Calculated properties

* M-TaGdO₄, substitutional lutetium on the tantalum site, 1 in every 4 substituted: HISS calculated widest DOS gap near the Fermi level EF 3.573 eV, calculated energy gap between occupied and unoccupied states 2.759 eV, total magnetization of the cell 26 μ_B, largest local magnetic moment (spin contribution) 6.943 μ_B
* TiAl2 (I41/amd): hybrid DFT (HSE06) mean density of states in a window of roughly ±0.4 eV centred on EF 0.326 states/eV per atom
* Cu₄FeLa₄BaO₁₃ (P4/m, #83): DFT (r2SCAN) lattice parameter a 8.590 Å, c-axis lattice parameter 3.914 Å
* VCaNaO₄ (Cmcm, #63), substitutional tin on the vanadium site, 1 in every 4 substituted: hybrid DFT (HSE06) substitution energy E_sub 7.69 eV
* ordered K₀.₅Na₀.₅RuO₃ (C2/c, #15): hybrid DFT (HSE06) (remark: not the ground state; doubtful) harmonic mean of the directional hole effective masses 3.913 m₀
* WSi, (101) film, approximately 11 Å thick, with Ge on the outermost Si sites: DFT (r2SCAN) calculated band gap Eg 0.00 eV
* Ru4Ir4Ni (I4/mmm), (001) surface, 7.5 Å film: DFT (PBEsol) workfunction 5.35 eV
* InSiTe₃, neutral tellurium vacancy in a sheet, 30-atom host supercell, chemical potentials taken from the elemental phases: DFT-LDA (remark: doubtful: it includes the strain energy of another functional's geometry) formation energy E_f 1.36 eV
* Ga₂CuBa₈(110) (C2/m, #12), thickness t = 10.8 Å: vdW-DF3-opt2 mean density of states in a window of roughly ±0.2 eV centred on EF 1.279 states/eV per atom
* Sn₅AlMn₆Zr (P6̄m2, #187), neutral zirconium antisite on the tin site (site 1 of 4), 39-atom host supercell, chemical potentials taken from the elemental phases: WC (remark: doubtful: it includes the strain energy of another functional's geometry) formation energy E_f -0.24 eV
* W₄Nb (C2/m, #12): DFT (PBEsol) (remark: without LO-TO splitting) highest optical phonon frequency at Γ 250 cm^-1
* HfSi₂, (0001) film, approximately 11 Å thick, with Nb on the outermost Hf sites: DFT-LDA mean density of states in a window of roughly ±0.2 eV centred on EF 0.640 states/eV per atom